First-principles data

With DFT (r2SCAN), we obtain for ZrNbCu2Si4 (space group P4mm) a (ρλ)_max (worst transport axis) of 98.2 ×10⁻¹⁶ Ω m².
Calculations on monoclinic Br4CdCsTl (space group P21/m) with r²SCAN shifted to the HSE06 gap + spin-orbit coupling yield a long-wavelength refractive index of 1.92, an electronic contribution to the dielectric constant of 3.68, a refractive index at 589 nm of 1.98, a long-wavelength birefringence of 0.077, a Δn at 589 nm of 0.087 and an Abbe number V_d of 20.